* IrSeI (P63mc, No. 186): vdW-DF3-opt2 computed E_gap 0.29 eV